Simulation summary

Within r2SCAN+D4, ScGa2AsO6 [P-3] is found to have a magnetization M of 0.00 μB per atom.

Li5PdSe [P4/mmm] was studied in r²SCAN, where its magnetization M equals 0.00 μB per atom.

Within r2SCAN+rVV10, InSiTe3 [P-31m] is found to have a magnetization M of 0.00 μB per atom.

Ac5Ge3 [P63/mcm] was studied in r²SCAN (remark: the magnetic order is undecided), where its magnetization M equals 0.08 μB per atom.